Calculated properties

DFT-LDA gives Se substituting for Cl in CsHClF [Ima2] (1 in 8) a calculated width of the largest electronic gap close to E_F of 2.860 eV and a calculated HOMO-LUMO energy gap ΔE_HL of 0.297 eV. DFT (PBEsol) gives a (100)-oriented surface of TiGeO4 [Imm2] (film thickness 5.6 Å) a surface energy γ of 0.16 J m-2. HSE06@PBE gives an ultrathin sheet of ordered SnS1.5Se0.5 a VBM depth below vacuum of 6.66 eV. DFT (PBEsol) gives AgCrTe2 [P-3m1] a magnetization M of 0.77 μ_B/atom. As measured, TiO2 (phase not stated) has a formation enthalpy of -940 kJ/mol, or -3.25 eV/atom (298 K). DFT-LDA gives TiO2 [I4/mmm] a formation energy from the elements of -3.35 eV atom⁻¹. DFT (PBEsol) gives the (001) surface of ScAlO3 perovskite [Pnma] (4.9 Å film) an EA of 2.82 eV. DFT (PBEsol) gives the point defect I_{Br} (3-fold site) in orthorhombic BaBr2 (1 of 16 replaced) a ΔE_sub of 0.50 eV. PBE+D3(BJ) predicts that an ultrathin sheet of β-ZrNBr (1-layer) has an EA of 4.61 eV. DFT (PBEsol) predicts that NiAsO3 [R3m] has a lattice parameter a of 5.332 Å, a lattice parameter c of 6.831 Å, a crystal density of 5.379 g/cc, an average distance from each atom to its closest neighbor of 1.874 Å and a Ni–neighbour distance averaged over the 6 closest atoms of 1.931 Å. LCBOP (force field) gives the neutral point defect V_{C} (site 1 of 2) in graphite (C) [P63/mmc] (36-atom cell, μ_i = μ_i(pure element)) (remark: doubtful: it includes the strain energy of another functional's geometry) a formation enthalpy of 7.94 eV. DFT-LDA gives the neutral point defect Si_{Pd} in Pd2Si [I4/mmm] (24-atom simulation cell, +1.5% equibiaxial strain parallel to (001)) a density of states within about 0.4 eV of the Fermi energy of 0.454 states/eV per atom. DFT (PBE) predicts that the (11-20) surface of HgZnS2 [P3m1] (3.9 Å film) has a calculated minimum direct band gap of 2.293 eV.